First-principles data

With r2SCAN, we obtain for orthorhombic SrNi5Sb3 [Cmcm] a states at the Fermi level of 0.51 per eV per atom.
Calculations on orthorhombic TlPbGaS3 [Cmcm] with r²SCAN+rVV10 shifted to the HSE06 gap yield a refractive index at long wavelengths of 2.80, an electronic permittivity of 7.83, a refractive index at 589 nm of 3.26, a birefringence at long wavelengths of 0.112, a birefringence at 589 nm of 0.298 and an onset of direct absorption at 1 per μm of 1.97 eV.